Simulation summary

compound  space group  system  method  remark  result
monoclinic HfO2  P21/c  Ag on Hf's site, net spin 0 μB at charge +1 and 1 μB at charge 0  DD-r2SCAN  one charge is never the lowest (negative U)  mass-weighted displacement ΔQ between the charge states (+1/0) 4.50 amu^½ Å; largest displacement of an atom between the charge states (+1/0) 0.67 Å
clean strained Ge(001)-(2×1), ε_∥ = +1.5%  -  reaction AsH3(g) → AsH2* + H* (dissociative adsorption) at the two atoms of one dimer (bare Ge and bare Ge), 2.64 nm² cell  rev-vdW-DF2//r2SCAN+rVV10  r2SCAN+rVV10 missed its lab check on barriers  activation barrier (from the adsorbed state) 0.70 eV; transition-state energy (relative to the separated reactants) 0.08 eV; reverse barrier 1.48 eV
H₃PO₄-assisted hydrolysis of the Si–N bond in the SiCN cluster model Si(NH₂)₃-N(CH₃)SiH₃ in aqueous solution  -  3 further explicit waters, etchant at 1 mol/L, associative path  ωB97M-V/SMD//B3LYP-D4  this method missed its lab check  electronic energy of the reactant complex relative to the separated reactants -85.9 kJ/mol; electronic energy of the first intermediate relative to the separated reactants (adduct) -111.4 kJ/mol; electronic energy of the second transition state relative to the separated reactants (2 H transfers) -88.3 kJ/mol; electronic energy of the second intermediate relative to the separated reactants (adduct) -156.4 kJ/mol; electronic energy of the third transition state relative to the separated reactants (2 H transfers) -109.2 kJ/mol; electronic energy of the third intermediate relative to the separated reactants (adduct) -127.7 kJ/mol
gas-phase oxygen atom transfer reaction Ru(C₆H₆) + N₂O → RuO(C₆H₆) + N₂  -  -  transition-state theory with Eckart tunneling on CCSD(T)//ωB97X-D3(BJ) (ωB97X-V for some structures)  the same calculation in ωB97M-V missed its lab check on rates; needs a change of spin, so may be far slower; overstated, as the saddle lies below the reactants; a path in another spin may be far faster; its basis overbinds saddles with such heavy atoms, so the barrier is probably too low  log10 of the rate constant in cm³ molecule⁻¹ s⁻¹ (100 °C, singlet path, high-pressure limit) -9.7; log10 of the rate constant in cm³ molecule⁻¹ s⁻¹ (200 °C, singlet path, high-pressure limit) -10.4; log10 of the rate constant in cm³ molecule⁻¹ s⁻¹ (300 °C, singlet path, high-pressure limit) -11.0; log10 of the rate constant in cm³ molecule⁻¹ s⁻¹ (400 °C, singlet path, high-pressure limit) -11.4
hydrogen interstitial in low-density a-InGaZnO₄ with a density of 5.53 g cm⁻³  -  mean over sites  r2SCAN + transition-state theory  a learned potential made the glass; not checked against measurements  log10 of the lowest-barrier hop's rate per second (charge +1, the proton moves to another O, at 100 °C) 5.2; log10 of the lowest-barrier hop's rate per second (charge +1, the proton moves to another O, at 250 °C) 7.4; log10 of the lowest-barrier hop's rate per second (charge +1, the proton moves to another O, at 400 °C) 8.5
reaction of adsorbed NH₃ with adsorbed I to form adsorbed NH₂ and adsorbed HI on the Si-terminated (10-12) facet of NbSi₂  -  -  r2SCAN+rVV10//rev-vdW-DF2  the same calculation in rev-vdW-DF2 missed its lab check  activation barrier from the separately adsorbed reactants 1.39 eV
pair of neutral Ni and Ta atoms in vacuum  -  lowest electronic state found  scalar-relativistic r2SCAN  -  energy of the next electron configuration found above the lowest (0.4 Å apart) 0.32 eV; energy of the next electron configuration found above the lowest (0.45 Å apart) 0.22 eV; energy of the next electron configuration found above the lowest (0.5 Å apart) 0.48 eV; energy of the next electron configuration found above the lowest (0.7 Å apart) 0.33 eV; energy of the next electron configuration found above the lowest (0.8 Å apart) 0.40 eV; energy of the next electron configuration found above the lowest (0.9 Å apart) 0.46 eV
dimerized Si₀.₅Ge₀.₅(100)-2×1 with one H adsorbed at each end of every dimer  -  reaction Si-H* + Zr(NMe2)4 → Si-Zr(NMe2)3* + HNMe2 (ligand exchange on a hydrogen-ended surface), 1.22 nm² cell  ωB97M-V//r2SCAN+rVV10  not checked against measurements; a lower path may exist; one random arrangement of the alloy  activation barrier (from the adsorbed state) 0.76 eV; transition-state energy (relative to the separated reactants) -0.06 eV; reverse barrier (from the adsorbed products) 0.62 eV; overall barrier (largest rise from any state to a later one, desorption included) 0.76 eV
cubic yttrium(III) oxide  #206  Ti-on-Y substitution (Ti_Y), on the 8a site with 6 O neighbours at a mean 2.28 Å  hybrid DFT (HSE06)  less sure for a partly filled d or f shell; the host's gap may be too narrow; this method missed its lab check  transition level above valence band (+1/0) 3.65 eV; transition level below conduction band (+1/0) 2.00 eV
subsurface interstitial O under the ferromagnetic Ni(111) surface  -  2.1 O atoms/nm², most stable site up to 2.15 Å deep  rev-vdW-DF2  -  vibrational frequency of O in the fixed host (lowest of three modes) 333 cm⁻¹; vibrational frequency of O in the fixed host (middle of three modes) 458 cm⁻¹; vibrational frequency of O in the fixed host (highest of three modes) 459 cm⁻¹
amorphous In-Ga-Zn-O (In:Ga:Zn = 3:1:1)  -  O atom (bonded to 2 In and 1 Ga; 2.65 Å from the defect) at interstitial H (charge -1; as H on metal; nearest metals In at 1.8 Å, Ga at 1.8 Å, In at 3.1 Å, Ga at 3.1 Å and In at 3.4 Å)  DFT (r2SCAN)  such values missed their lab check; a learned potential made the glass; usually not the lowest form at this charge  quadrupole coupling C_Q of ¹⁷O 4.98 MHz; field-gradient asymmetry η 0.42
Ta(CH₃O)₃(NH)* → Ta(CH₃OH)(CH₃O)₂N* on the N-terminated ε-TaN(10-11) surface  -  -  r2SCAN+rVV10//rev-vdW-DF2  the same calculation in rev-vdW-DF2 missed its lab check  activation barrier from the adsorbed reactant 1.29 eV
rhombohedral Be17 Hf2  #166  r2SCAN structure  HSE06 + Boltzmann transport with a constant mean free path  the same calculation in r2SCAN missed its lab check  apparent carrier density from the size of the mean Hall coefficient at 295 K 2.20 ×10²² cm⁻³; Hall mobility at 295 K per nm of mean free path 1.55 cm²/(V s)
reaction [TaO(OH)₃(H₂O)₂] + C₄H₇NO₄ ⇌ [Ta(C₄H₅NO₄)(OH)₃] + 3 H₂O in aqueous solution  -  ligand, in any protonation state: L-aspartate  LC-ωPBE-D3(BJ)/SMD//B3LYP-D4 with no outer waters  not checked against measurements, and ωB97M-V/SMD's mean absolute error on binding constants is 8.1 log units  log10 of the equilibrium constant at 25 °C 11.5
clean TiO₂ anatase (101)  -  ordered monolayer of the carboxylic acid C9H18O2 (R-COOH → RCOO* + H*, R = octyl, H* on a surface anion)  rev-vdW-DF2  not checked against measurements; a small difference, which magnifies errors; at one density or more, protons moved, so the layer isn't quite the equation's product  reaction energy per added molecule (on going from 2.58 to 3.45 per nm², negative if favourable) -1.8 eV; reaction energy per added molecule (on going from 3.45 to 5.17 per nm², negative if favourable) -1.7 eV
c-silicon  -  Au interstitial (Auᵢ), net spin 1 μB at charge 0 and 0 μB at charge -1, in a metastable form at charge 0  DD-r2SCAN  one charge is never the lowest (negative U); from an extrapolated curve; such values missed their lab check  relaxation energy (charge -1, from the geometry of charge 0) 0.74 eV
alpha-Al2O3  R-3c  C on O's site next to N on O's site, charge 0, spin 1/2, about C1 symmetry, nucleus: Al with 5 O at 1.86 to 2.02 Å and 1 C at 1.94 Å, 1.94 Å from the atom with the most spin  PBEsol on HSE06 geometries  -  quadrupole coupling eQVzz/h of ²⁷Al -12.7 MHz; net spin on the atom (in its Voronoi cell) 0.007 electrons
rutile TiO2 with 2 Ga for Ti and 1 O vacancy in 8 formula units  -  lowest arrangement found, (101) film clamped to the lattice of MoO2, space group P1  HSE06 on r2SCAN+rVV10 geometries  not checked against measurements; for one orientation of the dopants  computed band gap 3.82 eV
epitaxial V strained to the in-plane lattice of Nb(110)  -  -  DFT-PBEsol  the same calculation in r2SCAN+rVV10 missed its lab check on wetting; the program warned about an electronic state  binding energy per atom of the first monolayer against free atoms (positive if bound) 5.58 eV
Si-C bond breaking in the SiF₃-CH(SiH₃)₂ model cluster for SiC or SiCO (etch species: OH⁻, solvent: water)  -  3 further explicit waters, etchant at 1 mol/L, associative path  ωB97M-V/SMD//B3LYP-D4  this method missed its lab check  gas-phase electronic part of the Gibbs energy barrier at 25 °C 109.6 kJ/mol; continuum solvation part of the Gibbs energy barrier at 25 °C 24.4 kJ/mol; zero-point part of the Gibbs energy barrier at 25 °C -9.2 kJ/mol; thermal enthalpy part of the Gibbs energy barrier at 25 °C -1.4 kJ/mol; entropic (-TΔS) part of the Gibbs energy barrier at 25 °C 2.3 kJ/mol
tetragonal Al3 Hf1  #139  Al self-interstitial (Alᵢ), D022 structure  DFT (r2SCAN)  this method missed its lab check on diffusion in compounds  migration barrier (in the basal plane) 1.18 eV; activation energy of diffusion, formation plus migration (in the basal plane, stoichiometric crystal at 300 °C) 2.15 eV; migration barrier (along c) 1.39 eV; activation energy of diffusion, formation plus migration (along c, stoichiometric crystal at 300 °C) 2.36 eV
ZrO₂(-111) (monoclinic, hydroxylated, bridging OH at 4.5 nm⁻²)  -  surface O atom (bonded to H and Zr, and to Hf of the adsorbate; 1.0 Å above the adsorbate-free surface's top heavy atom) beside reacted HfCp(NMe2)3 (turned into C11H24HfN3 (with H from the slab, on O)), coverage 0.75 per nm²  PBEsol ΔSCF on r2SCAN+rVV10 geometries  its lab check passed, but had no case like this; other products may be lower  core-level O 1s binding energy (from the vacuum level of the adsorbate-free surface, calibrated to one measured line) 536.15 eV; core-level O 1s binding-energy shift (relative to the substrate's own line) 1.32 eV
interstitially incorporated H₂ molecule in amorphous indium-gallium oxide (In:Ga molar ratio of 1:5)  -  -  DD-PBE0  a learned potential made the glass; not checked against measurements  standard deviation over sites beside voids of the lowest single-hop barrier (charge 0, H2 moves to another place) 0.37 eV; standard deviation over sites beside voids of the lowest single-hop barrier (charge 0, from H2 to one H on metal and a hydroxyl) 0.23 eV
hexagonal TaSi₂ (tantalum disilicide)  #180  substitutional Ni on the Ta site at a stacking fault on the (0001) plane, with a shift of 1/6[2-1-10]  DFT (r2SCAN)  not checked against measurements; a lower structure may be missing  segregation energy (on the site nearest the fault plane, negative if bound) 0.372 eV; segregation energy (on the lowest site near the fault, negative if bound) -0.186 eV; change in the fault energy per 1% of sites (estimated for a dilute random solution) -0.1 mJ/m²
the gas-phase reaction NHCHCHNH → NHCHCHN + H  -  -  RPBE//PBE0-D3(BJ)  -  reaction enthalpy at 298 K 356.3 kJ/mol
In-Ga-O in the amorphous phase (In:Ga at. ratio 1:1)  -  O atom (bonded to 3 In and 1 Ga at 1.87 to 2.26 Å), defect-free, quenched sample 3  LAK on r2SCAN geometries  such values missed their lab check; a learned potential made the glass  quadrupole coupling C_Q of ¹⁷O -2.17 MHz
2H-molybdenum ditelluride  #194  Y-on-Mo substitution (Y_Mo)  r2SCAN+rVV10 with HSE06 band edges  the carriers may be the host's own; less sure for a partly filled d or f shell; this method missed its lab check  transition level above valence band (0/-1) 0.47 eV; transition level below conduction band (0/-1) 0.72 eV; transition level above valence band (-1/-2) 0.80 eV; transition level below conduction band (-1/-2) 0.39 eV
gas-phase reaction BMe3 → BMe2 + Me  -  -  a collision-limit estimate on ωB97M-V//PBE0-D3(BJ)  not checked against measurements  log10 of an upper bound on the high-pressure rate constant in s⁻¹ (200 °C) -29.7; log10 of an upper bound on the high-pressure rate constant in s⁻¹ (300 °C) -21.2; log10 of an upper bound on the high-pressure rate constant in s⁻¹ (400 °C) -15.2
one Pt atom on free-standing graphene with a single C vacancy, at 6% biaxial tension  -  where it lands  r2SCAN+rVV10  -  Bader charge of Pt 0.38 e; Hirshfeld moment of Pt 0.00 μB; net spin moment 0 μB; shortest Pt-C distance 1.92 Å
CuCl + Si₂H₆ → CuH + SiH₃SiH₂Cl (gas-phase ligand exchange)  -  -  transition-state theory with Eckart tunneling on PBE0-D3(BJ)//ωB97X-D3(BJ)  not checked against measurements  log10 of the rate constant in cm³ molecule⁻¹ s⁻¹ (100 °C, high-pressure limit) -13.8; log10 of the rate constant in cm³ molecule⁻¹ s⁻¹ (200 °C, high-pressure limit) -13.3; log10 of the rate constant in cm³ molecule⁻¹ s⁻¹ (300 °C, high-pressure limit) -13.2; log10 of the rate constant in cm³ molecule⁻¹ s⁻¹ (400 °C, high-pressure limit) -13.1
gaseous IrCp(CO)(NCMe)  -  name: (acetonitrile)(carbonyl)(cyclopentadienyl)iridium  ωB97X-D3(BJ)  -  zero-point energy 3.840 eV
amorphous In-Ga-Zn-O (In:Ga:Zn = 2:3:1)  -  O atom (bonded to 1 In and 2 Ga; 2.95 Å from the defect) at an O vacancy holding one H (charge -1; as H on metal; the missing O was bonded to 1 In, 2 Ga and 1 Zn; nearest metals Zn at 1.5 Å, Ga at 1.8 Å, Ga at 2.1 Å, Zn at 2.6 Å and In at 3.6 Å)  DFT (r2SCAN)  such values missed their lab check; a learned potential made the glass; metals trap two of the electrons, and in HSE06 such forms are almost never as stable as charge +1  quadrupole coupling C_Q of ¹⁷O 3.10 MHz; field-gradient asymmetry η 0.61